Calculated properties

We ran PBE0@PBE on BeZnS2 [P3m1] (+2% uniaxial strain along [0001], other dimensions held) and found that its calculated min. direct gap is 4.992 eV.
We ran PET-OMAD-S (machine-learned potential) on TiBeSi [P63/mmc] (remark: without LO-TO splitting) and found that its highest Γ-point phonon frequency is 688 1/cm.